formula, space group, case, method, remark, result, experiment
TlAuI6, C2/m, "(100) surface, 14.7 Å film", r2SCAN, -, electron affinity 5.0 eV, -
Sn6SiGe3, Imm2, -, PBEsol, -, bulk modulus 50 GPa, -
Ga12Al9Ge2P19, P3, pair in the far arrangement, SG4, -, calculated widest gap near the Fermi level 1.204 eV; calculated gap between filled and empty levels 0.000 eV, -
manganese mercury selenide MnHgSe2, R-3m, -, PBEsol, -, density of states within about 0.2 eV of the Fermi level 0.357 states/eV per atom; mean Fermi velocity 3.424 10⁵ m/s; spin polarisation near the Fermi level -37.88 %; largest spin moment on one atom 2.671 μB, -
Ge2Si(100), P21, "H-passivated thin film, t = 11.7 Å", PBEsol, -, electron affinity 3.9 eV, -
Sc-Fe-Co compound Sc2FeCo3, P63/mmc, "(10-10) slab, t_film = 4.2 Å", PBEsol, -, surface energy 2.2 J/m2, -
In5GaP4Sb2, C222, "neutral native P interstitial, supercell size: 24 atoms, reference: pure elements", PBEsol, doubtful: it relaxed to a cell whose proportions differ from the given one's by over 8%, formation energy 2.2 eV, -
Co-Ag-Cu compound CoAg2Cu3, P-3m1, "(10-10) slab, t_film = 4.6 Å", PBEsol, -, magnetic moment 0.3 μB/atom, -
tetragonal SiS2, -, "substitutional Bi on the Si site, 1/16 substitution", mBEEF, -, net spin moment of the cell 0.997 μB; largest spin moment on one atom 0.141 μB, -
ordered Mg0.25Cd0.75Te, Pmm2, "substitutional Ga on the Cd site (site 1 of 2), 1/12 substitution", HSE06, doubtful, net spin moment of the cell 1 μB, -
Sr2HfTe4, Pbam, "(100) surface, 8.2 Å film", HSE12s, -, electron affinity 3.3 eV, -
strontium calcium aluminum oxide SrCaAl4O8, Imm2, "substitutional N on the O site (site 1 of 3), 1/24 substitution", r2SCAN+D3(BJ), -, net spin moment of the cell 1 μB; largest spin moment on one atom 0.637 μB, -
La-Ir-Sn compound LaIrSn3, I4mm, "(100) slab, t_film = 9.5 Å", HSE06, -, calculated band gap 0.0 eV, -
Sc-Zr compound ScZr4, C2/m, "substitutional Nb on the Zr site, 1/24 substitution", PBEsol, -, substitution energy 0.5 eV, -
CaMgPO4F, C2/c, "neutral vacancy on the F sublattice, periodic cell with 32 atoms", PBEsol, -, net spin moment of the cell 1 μB; largest spin moment on one atom 0.055 μB, -
Sc3Cd2InO8, Cm, "neutral O vacancy (site 8 of 8), 28-atom cell", HSE06, -, calculated widest gap near the Fermi level 2.772 eV; calculated gap between filled and empty levels 2.772 eV, -
MgFe3O4, Pm-3m, -, mBEEF, -, density of states within about 0.4 eV of the Fermi level 0.594 states/eV per atom; spin polarisation near the Fermi level -99.94 %; largest spin moment on one atom 3.676 μB; energy of mixing from FeO and MgO in the Fm-3m structure 34.95 meV/atom, -
InAl3As2Sb2(11-20), R3m, t_film = 10.6 Å, optB86b-vdW, -, calculated smallest direct gap 0.999 eV, -
K2PtSb2, Cmcm, "(100) surface, 13.8 Å film", HSE06, "doubtful: the cells may differ in a second way, such as a distortion that only some of them made, so their differences needn't come from the stated change", calculated smallest direct gap 1.165 eV, -
Y4SiAs2Se, I-4m2, -, r2SCAN, -, lattice constant a 5.818 Å; lattice constant c 11.64 Å; density 5.160 g/cm³; mean distance to the nearest neighbour 2.888 Å; shortest distance between two atoms 2.867 Å, -
V-W compound V3W5, Im-3m, "substitutional Hf on the vanadium site, 1/12 substitution", HSE06, -, density of states within about 0.4 eV of the Fermi level 0.552 states/eV per atom, -
Hf2NbAl, Cmcm, -, PBEsol, -, lowest optical phonon at the zone centre (negative if imaginary) 84.71 cm⁻¹, -
Zr-Cu-Ga compound Zr6CuGa2, P31m, -, LDA, -, density of states within about 0.4 eV of the Fermi level 1.159 states/eV per atom, -
TiSiO4, P-421m, "neutral antisite Ti on the Si sublattice, supercell size: 48 atoms, reference: pure elements", PBEsol, -, formation energy -1.2 eV, -
alpha-PbO2-type GeO2, -, "substitutional Ta on the Ge site, doped with 25% tantalum", r2SCAN, -, lattice constant a 4.479 Å; lattice constant b 5.443 Å; lattice constant c 4.941 Å; mean distance from the doped site to its 6 nearest neighbours 2.007 Å; change in volume per atom 9.965 %, -
tantalum niobium vanadium nitride Ta2Nb2VN5, P-6m2, "neutral native N interstitial, periodic cell with 40 atoms", AM05, -, density of states within about 0.4 eV of the Fermi level 0.176 states/eV per atom, -
vanadium oxide V2O5, Fdd2, -, HSEsol, -, calculated widest gap near the Fermi level 4.304 eV; calculated gap between filled and empty levels 4.304 eV, V2O5 (Pmmn): band gap 2.3 eV
Al2PbBr6, R3, -, r2SCAN+D3(BJ), -, electron effective mass 1.65 m_e, -
LiCaMgSiN3, C2/m, -, PBEsol, -, mean distance from Ca to its 4 nearest neighbours 2.481 Å, -
rubidium nickel chloride Rb2NiCl5, I4mm, "substitutional Br on the Cl site (site 2 of 2), 1/20 substitution", PBEsol, -, net spin moment of the cell 4 μB; largest spin moment on one atom 0.658 μB, -
Rh-In-Sn compound Rh4InSn6, I-42m, "(001) slab, t_film = 9.7 Å", WC, doubtful: it includes the strain energy of another functional's geometry, surface energy 1.1 J/m2, -
Ga3Al2P4Sb, Cm, -, PBEsol, -, electron effective mass 0.36 m_e, -